At the transition-state theory on PBEsol with r²SCAN+rVV10's prefactor level, a single Y adatom on Au(111) (remark: the same calculation in r2SCAN+rVV10 missed its lab check on barriers; only a scale, as the barrier is under 3 kT) shows a rate per path of hopping in the easiest direction (25 °C) of 1.8e+11 s⁻¹, a rate per path of hopping in the easiest direction (100 °C) of 3e+11 s⁻¹, a rate per path of hopping in the easiest direction (250 °C) of 5.7e+11 s⁻¹ and a rate per path of hopping in the easiest direction (400 °C) of 8.1e+11 s⁻¹.
According to r²SCAN+rVV10, the band of the antisymmetric Mo-O stretch of O bonded to two Hf and Mo (mixed with the skeletal bend at Hf bonded to seven O; skeletal bend at Mo bonded to five O; the higher in wavenumber of 2 such; one mode per cell) at the reacting site after the step O-H* + O-MoO2Cl* → (O)2MoO2* + HCl (earlier: MoO2Cl2 binds at O-H and loses Cl as HCl) on hydroxylated (001) surface of monoclinic HfO₂ with 7.6 bridging OH groups per nm² (1.1 nm² per periodic cell) (remark: not checked against measurements; the product may have lower forms; less sure, as it couples to atoms that were held) has an infrared intensity (per cell, field normal to the surface) of 6.7 km/mol.
At the r²SCAN-D4/SMD//B3LYP-D4 level, HF-induced splitting of Si(OH)F₂-OSiH₃ (SiO₂ model cluster) at its Si–O bond under aqueous conditions (1 M etchant, 4 more waters treated explicitly, associative channel) (remark: this method missed its lab check) shows a Gibbs energy barrier at 25 °C (largest rise from the reactants or any minimum reached first) of 32.1 kJ/mol and a log10 of the Eyring rate per bond in s⁻¹ (25 °C, 1 mol/L of etchant) of 7.2.
At the HSE06 ΔSCF on r²SCAN+rVV10 geometries level, a surface Zn atom (bonded to 3 O, and to O of the adsorbate; 1.1 Å below the adsorbate-free surface's top heavy atom; one of 2 alike) beside the adsorbed product of the step OH* + AcOH → OAc* + H2O on ZnO(0001) (wurtzite, hydroxylated, 5.6 bridging OH/nm²) (at a coverage of 0.92/nm²) (remark: the slab has an unscreened polarization field; the slab's own field lowers the top's lines by roughly 0.2 eV against the substrate's; the product may have lower forms) shows a core-level Zn 2p3/2 binding-energy shift (relative to the substrate's own line) of 0.35 eV.